Simulation summary

underdense amorphous InGaZnO4 of density 5.53 g/cm³, O atom (bonded to 1 Ga and 3 Zn; 3.49 Å from the defect) at an O vacancy holding one H (charge -1; as H on metal; the missing O was bonded to 1 In, 1 Ga and 1 Zn; nearest metals Zn at 1.8 Å, In at 2.4 Å, Ga at 2.8 Å, In at 2.9 Å and Zn at 3.0 Å) by r²SCAN (remark: such values missed their lab check; a learned potential made the glass; metals trap two of the electrons, and in HSE06 such forms are almost never as stable as charge +1; includes a lasting rearrangement of the glass) => ¹⁷O NMR quadrupolar coupling parameter C_Q 2.02 MHz, quadrupolar asymmetry parameter ηQ 0.10